Simulation summary

According to DD-RSH-CAM with spin-orbit coupling, Rb₃NbTeS₃ (P1) has a theoretical lowest direct band-to-band transition energy minus band gap in DD-RSH-CAM of 0.00 eV.